Computed values

Ce2Ru2Sn intermetallic in Cmmm
functional: the free ion's multiplets
effective paramagnetic moment μ_eff of the isolated f-electron ion at 300 K: 2.6 μ_B

Tm2Ni2Cd3 intermetallic in Cmmm
functional: the free ion's multiplets
effective paramagnetic moment μ_eff of the isolated f-electron ion at 300 K: 7.6 μ_B